r²SCAN gives the AgNi2La2 (041) surface (space group #65) (treated as non-magnetic) a work function of 2.69 eV.
r²SCAN gives the (110) surface of Y4CN (space group Imma) a work function of 2.64 eV.
r²SCAN gives the (001) surface of Sc2Pt4Al3 (space group Cmce) a work function of 4.06 eV.
r²SCAN gives the (10-12) surface of hcp Ru (space group P63/mmc) a work function of 4.59 eV. Experiment gives Ru (P63/mmc) a work function of 4.6 eV (polycrystal).
r²SCAN gives the BiNb5 (130) surface (space group #65) a work function of 3.65 eV.
r²SCAN gives the L12-ordered Pt3Ni (211) surface a work function of 5.15 eV.
r²SCAN predicts that the CoFe8 (310) surface (space group #139) has a work function of 4.00 eV.
r²SCAN gives the Nb2Zr3Ge3 (11-22) surface (space group #193) a work function of 3.82 eV.
r²SCAN predicts that the Sn5Pr3 (113) surface (space group #63) has a work function of 3.64 eV.
r²SCAN gives the Ga5MnV (120) surface (space group #65) a work function of 4.38 eV.
r2SCAN+rVV10 predicts that the (213) surface of PdAu3 (space group I4/mmm) has a work function of 5.20 eV.
r²SCAN predicts that the (301) surface of Sc2Ni2Zn (space group P4/mbm) (no spin) has a work function of 3.47 eV.